DFT results

bare Ru(0001), reaction Ru(cymene)(chd) → C16H21Ru* + H* (by C-H scission; Ru(cymene)(chd) = (1,3-cyclohexadiene)(p-cymene)ruthenium) at a full inhibitor layer of aniline (bound by aniline → C6H6N* + ½ H2; 1.9 per nm²), less one molecule per cell,, 1.57 nm² cell; rev-vdW-DF2//r2SCAN+rVV10 (remark: not checked against measurements); reaction energy with the products still adsorbed, referenced to the separated reactants -2.06 eV